r2SCAN+rVV10 predicts that a 2-atom Ti cluster on Si(111), with one CH3 on each top Si atom (remark: this method missed its lab check; reactions weren't searched for, so a lower one may exist) has a ΔE (surface-bond-breaking vs lowest-energy intact configuration) of -2.30 eV.